Crystal; System; Functional; Remark; ΔE_seg(Ba) relative to the central layer, negative favors segregation [eV per Ba]
substrate-free ZrO2 film with a thickness of 6 cation layers, cut parallel to the (001) plane of the polar Pca21 crystal; polar c axis, 1×2 cell, 2 OH⁻ on the P+ face and 2 H⁺ on the P− face, 1 Ba_Zr + 1 V_O per 53 Å² cell, Ba in the outermost cation layer of the P− face; one-shot HSE06 on r²SCAN+rVV10 orbitals and geometries; "the same calculation in r2SCAN+rVV10 missed its lab check; includes a lasting rearrangement of the host"; -2.363